## VPt (space group P4/mmm)
DFT-r2SCAN results
lowest optical phonon at the zone centre (negative if imaginary): 171.2 cm⁻¹
mean linear thermal expansion coefficient at 300 K: 8.115 10⁻⁶/K
thermal expansion coefficient across the c axis at 300 K: 7.407 10⁻⁶/K
thermal expansion coefficient along the c axis at 300 K: 9.532 10⁻⁶/K
mean Grüneisen parameter at 300 K: 2.292

## Pt₂W (space group I4/mmm)
DFT-HSE06 results
lowest optical phonon at the zone centre (negative if imaginary): 46.93 cm⁻¹

## Al₂NiPt (space group P4/mmm)
optPBE-vdW results
lowest optical phonon at the zone centre (negative if imaginary): 82.59 cm⁻¹

## CSi (space group P-6m2), uniaxially strained by -0.5% along [11-20]
rev-vdW-DF2 results
lowest optical phonon at the zone centre (negative if imaginary): 64.11 cm⁻¹
mean lattice thermal conductivity at 300 K: 67.83 W/(m K)
lattice thermal conductivity across the c axis at 300 K: 99.66 W/(m K)
lattice thermal conductivity along the c axis at 300 K: 4.164 W/(m K)
mean lattice thermal conductivity at 300 K with a single isotope of each element: 69.10 W/(m K)
observed: CSi (4H, P63mc): thermal conductivity 4.9 W/(cm K) (very high purity, lightly n-type); CSi (6H, P63mc): thermal conductivity 4.9 W/(cm K) (single crystal, in the basal plane, 300 K, n-type, N impurity 1e17 per cm3, longitudinal heat flow); unstrained CSi (6H, P63mc): thermal conductivity 273 W/(m K) (single crystal, along c, 300 K, semi-insulating)

## Cd₃O₇Zn₄ (space group R3m)
SevenNet-l3i5 (machine-learned potential) results
lowest optical phonon at the zone centre (negative if imaginary): 25.05 cm⁻¹

## HgSnZn2Te4 (space group I-4)
DFT-PBEsol results
lowest optical phonon at the zone centre (negative if imaginary): 19.02 cm⁻¹

## ordered Rb₀.₅K₂.₅P (space group P3m1), +0.75% biaxial strain parallel to (0001)
PET-OMat-S+D3(BJ) (machine-learned potential) results
lowest optical phonon at the zone centre (negative if imaginary): 51.82 cm⁻¹

## CuNbO3 (space group C2/m), +3% biaxial strain in the (100) plane
DFT-PBEsol results
lowest optical phonon at the zone centre (negative if imaginary): 39.35 cm⁻¹

## MgLiCuSnS4 (space group I-4), +3% biaxial strain in the (001) plane
DFT-HSE06 results
lowest optical phonon at the zone centre (negative if imaginary): 84.77 cm⁻¹

## ordered MoSi₀.₅Ge₀.₅ (space group Amm2)
PET-OMAD-S (machine-learned potential) results
lowest optical phonon at the zone centre (negative if imaginary): 156.5 cm⁻¹

## Ba₃La (space group I4/mmm)
DFT-PBEsol results
lowest optical phonon at the zone centre (negative if imaginary): 56.57 cm⁻¹
resistivity from phonons at 300 K (in the basal plane): 48.29 μΩ cm
resistivity from phonons at 300 K (along c): 50.93 μΩ cm
electron-phonon coupling constant λ: 0.514
electrons' mean free path at 300 K: 3.616 nm

## O₄Ru (space group C2/c), at a pressure of 3 GPa
r²SCAN+D3(BJ) results
lowest optical phonon at the zone centre (negative if imaginary): 68.98 cm⁻¹

## ordered CaTiSn₀.₅Si₀.₅O₅ (space group C2), (010) biaxial strain, ε∥ = +2.25%, ε⊥ = 0
DFT-PBEsol results
lowest optical phonon at the zone centre (negative if imaginary): -202.6 cm⁻¹

## Br₆Cu₂Te (space group R-3), uniaxially strained by -1.2% along [1-100]
r²SCAN+D3(BJ) results
lowest optical phonon at the zone centre (negative if imaginary): 44.09 cm⁻¹

## ClFILa (space group R3m), +0.75% biaxial strain parallel to (0001)
r²SCAN+D3(BJ) results
lowest optical phonon at the zone centre (negative if imaginary): 78.79 cm⁻¹

## ordered Zr₀.₅Ti₀.₅AgSi₂ (space group P4mm)
PET-OMAD-S (machine-learned potential) results
lowest optical phonon at the zone centre (negative if imaginary): 70.78 cm⁻¹

## ordered Mg₀.₂₅Cd₀.₇₅S₀.₂₅Te₀.₇₅ (space group R3m)
PET-OMat-S (machine-learned potential) results
lowest optical phonon at the zone centre (negative if imaginary): 23.21 cm⁻¹

## CdPbSe₄Sn₂ (space group P2/m), -0.8% biaxial strain parallel to (001)
BEEF-vdW results
lowest optical phonon at the zone centre (negative if imaginary): -28.03 cm⁻¹

## half-Heusler GePtTi (space group F-43m)
r²SCAN+D3(BJ)-ATM results
lowest optical phonon at the zone centre (negative if imaginary): 200.1 cm⁻¹
mean electronic relative permittivity: 17.32
long-wavelength refractive index (mean over directions): 4.162
birefringence (extraordinary less ordinary index): 0.000

## AlPtZr (space group P6₃/mmc)
SevenNet-0 (machine-learned potential) results
lowest optical phonon at the zone centre (negative if imaginary): -72.87 cm⁻¹

## Hf4P (space group Pm-3m)
DFT (LDA) results
lowest optical phonon at the zone centre (negative if imaginary): -57.37 cm⁻¹

## Nb (space group Fddd)
PET-OMAD-S (machine-learned potential) results
lowest optical phonon at the zone centre (negative if imaginary): 23.36 cm⁻¹

## KMg₄Sb₃ (space group P4/mmm)
DFT-r2SCAN results
lowest optical phonon at the zone centre (negative if imaginary): 42.12 cm⁻¹

## As₂Cd (space group I4₁22), uniaxially strained by -0.75% along [110]
DFT-r2SCAN results
lowest optical phonon at the zone centre (negative if imaginary): 51.25 cm⁻¹

## AlAsGa₂P₂ (space group Cm)
PET-OMAD-S (machine-learned potential) results
lowest optical phonon at the zone centre (negative if imaginary): 61.09 cm⁻¹

## AlBCu₂Se₄ (space group I-4), uniaxially strained by -1.5% along [001]
DFT-HSE06 results
lowest optical phonon at the zone centre (negative if imaginary): 64.49 cm⁻¹

## Hf₃Pb (space group Pm-3m)
DFT-PBEsol results
lowest optical phonon at the zone centre (negative if imaginary): 101.8 cm⁻¹

## Br₆IrLiRb₂ (space group P-3m1), fixed Cs₂LiIrBr₆ cell
DFT-r2SCAN results
lowest optical phonon at the zone centre (negative if imaginary): 15.70 cm⁻¹
mean electronic relative permittivity: 3.149
long-wavelength refractive index (mean over directions): 1.774
birefringence (extraordinary less ordinary index): 0.001

## CdTi₂ (space group I4/mmm), fixed Ti₂Ir cell
BEEF-vdW results
lowest optical phonon at the zone centre (negative if imaginary): 212.9 cm⁻¹

## ordered CdS₀.₂₅Se₀.₇₅ (space group Pm), -0.8% biaxial strain parallel to (001)
DFT-r2SCAN results
lowest optical phonon at the zone centre (negative if imaginary): 32.75 cm⁻¹

## Ge₂Ni₃Ru (space group P4mm)
PET-OMat-S (machine-learned potential) results
lowest optical phonon at the zone centre (negative if imaginary): 102.8 cm⁻¹

## CoFe₂ (space group I4/mmm), at a pressure of 8 GPa
DFT-PBEsol results
lowest optical phonon at the zone centre (negative if imaginary): 260.1 cm⁻¹